Q: What does HSE06 give for a neutral Ni-on-Pd antisite in ScPdNiGa [F-43m] (32-atom cell)?
A: The density of states within about 0.4 eV of the Fermi level is 0.432 states/eV per atom.

Task: estimate the TM result for B1 C1 Cu1 Y1 [P4/nmm].
Answer: density of states within about 0.4 eV of the Fermi level 0.280 states/eV per atom

Q: What does N12 give for Ag1 Pd1 S4 [P2/c]?
A: The density of states within about 0.4 eV of the Fermi level is 0.541 states/eV per atom.

Task: estimate the optB88-vdW result for the neutral point defect V_Mg (next to 1 Al, 10 Mg and 1 Sn) in Al1 Mg14 Sn1 [P312] (48 atoms/cell).
Answer: density of states within about 0.4 eV of the Fermi level 0.449 states/eV per atom

Q: What does HSE12s give for Co1 Sc6 Te2 [P-62m]?
A: The density of states within about 0.4 eV of the Fermi level is 0.788 states/eV per atom.

Task: estimate the PBEsol result for Ag5 Ni4 [I4/mmm].
Answer: density of states within about 0.4 eV of the Fermi level 1.043 states/eV per atom, spin polarisation near the Fermi level -39.69 % and largest spin moment on one atom 0.400 μB

Q: What does r2SCAN give for Mo1 V9 W1 [Cm]?
A: The density of states within about 0.4 eV of the Fermi level is 1.322 states/eV per atom and the energy of mixing from V9Mo2 and V9W2 in the C2/m structure is 0.698 meV/atom.

Q: What does WC give for the neutral point defect V_Mo (6-fold site) in Mo10 P1 Si5 [C2] (32 atoms/cell)?
A: The density of states within about 0.4 eV of the Fermi level is 0.646 states/eV per atom.

Task: estimate the vdW-DF3-opt1 result for the neutral point defect V_N (5-fold site) in Hf3 N8 Ta1 Zr3 [R-3m] (30 atoms/cell).
Answer: density of states within about 0.4 eV of the Fermi level 0.290 states/eV per atom

Q: What does PBEsol give for the point defect Li_Zr in B1 ZrN (x_Li = 6.25%)?
A: The density of states within about 0.4 eV of the Fermi level is 0.311 states/eV per atom.

Task: estimate the optPBE-vdW result for Ge1 Pd9 Zr2 [P4/mmm].
Answer: density of states within about 0.4 eV of the Fermi level 0.225 states/eV per atom

Q: What does AM05 give for Hf1 Pt2 Si2 [I4/mmm]?
A: The density of states within about 0.4 eV of the Fermi level is 0.516 states/eV per atom.

Task: estimate the MS1 result for Sb4 Ta5 [I4/m].
Answer: density of states within about 0.4 eV of the Fermi level 0.395 states/eV per atom

Q: What does PBEsol give for Ge1 La2 Ni2 Si1 [P4mm]?
A: The density of states within about 0.4 eV of the Fermi level is 0.845 states/eV per atom.

Q: What does PBEsol give for the point defect B_C (next to 3 Hf and 3 Ti) in C2 Hf3 S2 Ti1 [P3m1] (1 out of 8)?
A: The density of states within about 0.4 eV of the Fermi level is 0.218 states/eV per atom.

Task: estimate the PBEsol result for Ga1 Y3 Zn2 [C2/m].
Answer: density of states within about 0.4 eV of the Fermi level 0.789 states/eV per atom, shear modulus (Hill average) 38.67 GPa, Young's modulus (Hill average) 97.87 GPa, Poisson's ratio (Hill average) 0.265, longitudinal speed of sound in a polycrystal 4.528 km/s and transverse speed of sound in a polycrystal 2.559 km/s